| Formula | Symmetry | System | Functional | Remark | Gallium-69 contact hyperfine constant [MHz] | ⁶⁹Ga anisotropic hyperfine parameter b (A∥ = a + 2b) [MHz] |
|---|---|---|---|---|---|---|
| wurtzite GaN | P63mc | Al on Ga's site next to Ca on Ga's site, charge +1, spin 1, about C1 symmetry, nucleus: Ga with 4 N at 1.93 to 1.96 Å, 1.96 Å from the atom with the most spin | DFT-HSE06 | the isotropic part lacks core polarization | -50.8 | 0.93 |